Calculated properties

We ran PBE on the (11-20) surface of Ti (P6/mmm) (11.3 Å film) (remark: doubtful: it includes the strain energy of another functional's geometry) and found that its surface formation energy is 2.06 J m-2. Measurements on Ti (phase not stated) find a mean surface energy of 1.69 J/m² (at the melting point).
We ran HSE06@PBE on a sheet of 1T-HfS2 (P-3m1) (thickness 1 layer) and found that its conduction band minimum below the vacuum level is 4.76 eV.
When the (110) facet of L10 AuAg (P4/mmm) (slab thickness = 12.3 Å) is calculated with PW91, the surface formation energy is 1.12 J m-2.
We ran r2SCAN+D3(BJ) on Sb substituting for Sn in Sn2GeSe6 (P-3m1) (1 in 8) and found that its energy of substitution is 0.80 eV.
When H-phase Ti2AlC is calculated with optB88-vdW, the DOS near EF (about ±0.2 eV) is 0.338 states/eV per atom.
We ran PW91 on the (11-20) surface of WMoN2 (P63/mmc) (4.3 Å film) and found that its DOS near EF (about ±0.2 eV) is 0.524 states/eV per atom.
When a neutral germanium-on-carbon antisite (Ge_C) in Ge3C (R3m) (28-atom supercell) is calculated with r2SCAN, the mean outward relaxation of the nearest neighbours around the defect is 0.306 Å and the largest host-atom relaxation distance is 0.359 Å.
We ran PBE on the (110) facet of schiavinatoite (BNbO4) (slab thickness = 4.4 Å) and found that its ionization potential is 7.83 eV.
We ran PBEsol on the (11-20) facet of GeSi3 (R3m) (9.7 Å thick hydrogen-passivated film) and found that its conduction band minimum below the vacuum level is 3.65 eV.
When Pd substituting for Co in B2 CoFe (Pm-3m) (6.25% Pd) is calculated with PBE, the unit-cell parameter a is 2.856 Å, the average distance from the impurity site to the 8 nearest atoms is 2.550 Å and the volume change per atom is 1.525 %.
When Si2GeSn (P3m1) is calculated with PBEsol, the E_form is 0.11 eV atom⁻¹.
We ran PBE on Ir substituting for Ru in RuO2 (P42/mnm) (1 in 8) (remark: doubtful: it includes the strain energy of another functional's geometry) and found that its energy of substitution is 0.56 eV.
When the (010) facet of alpha-PbO2-type GeO2 (Pbcn) (slab thickness = 13.5 Å) is calculated with rigid-ion Morse (force field), the surface formation energy is 1.72 J m-2.
When the neutral nitrogen vacancy (V_N) (site 6 of 8) in GeSi5N8 (Pm) (28-atom supercell) is calculated with RPBE, the computed largest gap near EF is 1.610 eV and the computed energy gap between occupied and unoccupied states is 0.000 eV.
When the (001) facet of iridarsenite (IrAs2) (P21/c) (slab thickness = 5.7 Å) is calculated with PBEsol, the average nearest-neighbor distance is 2.366 Å, the film thickness t from the outermost nuclear positions is 3.491 Å and the shortest interatomic distance is 2.340 Å.
We ran PBE+D3(BJ) on Sn3S2Se4 (C2/m) and found that its hole effective mass (harmonic mean over directions) is 0.673 m₀.
When the neutral boron vacancy (V_B) (site 3 of 4) in B12AsP (R3m) (56-atom supercell) is calculated with HSE06@PBE, the computed energy gap between occupied and unoccupied states is 0.916 eV, the net spin magnetisation per cell is 1 μ_B and the largest on-site spin moment is 0.056 μ_B.
We ran HSE06@PBE on MoSTe (Cm) and found that its computed lowest direct bandgap is 1.470 eV.
We ran MS2 on the aluminum indium gallium oxide AlIn2GaO6 (R3) (remark: doubtful: it includes the strain energy of another functional's geometry) and found that its mixing energy relative to In3GaO6 and Al3GaO6 in the R3 structure is 44.77 meV per atom.
When Ga6P3SbAs2 (C2) is calculated with PBE0 (remark: doubtful: it includes the strain energy of another functional's geometry), the mixing energy relative to Ga2PSb and Ga2PAs in the P-4m2 structure is 4.542 meV per atom.
When a sheet of FeOCl (Pmmn) (thickness 1 layer) is calculated with LDA+U (remark: not the ground state), the total magnetic moment per atom is 1.67 Bohr magnetons per atom.
When the cadmium zinc telluride CdZnTe2 (R3m) is calculated with PBEsol, the computed energy gap is 0.71 eV.
When the neutral oxygen vacancy (V_O) (next to 1 Ti) in barium zirconium titanium oxide Ba3ZrTi2O9 (Cmm2) (30-atom simulation cell, with respect to the elemental phases) is calculated with PBEsol, the E_f is 5.67 eV.
When the sodium chromium oxide Na2CrO4 (Cmcm) is calculated with LDA+U, the hole effective mass (harmonic mean over directions) is 3.018 m₀.
When Sc3B2AlN6 (Cm) is calculated with PBEsol, the E_form is -1.22 eV atom⁻¹.
We ran r2SCAN on a substitutional bismuth impurity at the tin site (Bi_Sn) (next to 2 C) in SnSi2CGe2 (Cm) (25% Bi doping) and found that its unit-cell parameter a is 16.60 Å, its lattice parameter b is 3.800 Å, its c-axis length is 7.617 Å, its average distance from the impurity site to the 2 nearest atoms is 2.368 Å and its volume change per atom is 1.600 %.
We ran PET-OMat-S (machine-learned potential) on the lanthanum iridium phosphide LaIrP (I41md) and found that its atomic volume is 20.9 Å3/atom.
When the (11-20) surface of PbSb2O6-type CaSb2O6 (P-31m) (7.9 Å film) is calculated with revTPSS, the computed lowest direct bandgap is 1.937 eV.
We ran vdW-DF-C09 on a substitutional niobium impurity at the tungsten site (Nb_W) in tungsten molybdenum oxide WMoO6 (P4mm) (site fraction 1/4) (remark: doubtful: it includes the strain energy of another functional's geometry) and found that its energy of substitution is -0.08 eV.
We ran PBE on the (010) surface of SnGeSb2Te5 (Cm) (12.2 Å film) and found that its computed energy gap is 0.43 eV.
We ran PBE on the zirconium titanium vanadium nitride ZrTiVN3 (P3m1) and found that its DOS near EF (about ±0.4 eV) is 0.521 states/eV per atom.
We ran PBEsol on a neutral phosphorus-on-indium antisite (P_In) in CuAu-ordered InGaP2 (32-atom simulation cell, with respect to the elemental phases) and found that its E_f is 2.19 eV.